ordered Ta0.5Nb0.5P (#25), Pmm2 order with 12% unlike pairs | LAK (remark: doubtful: it includes the strain energy of another functional's geometry) | energy relative to the Pmm2 order with 25% unlike pairs 0.643 meV/atom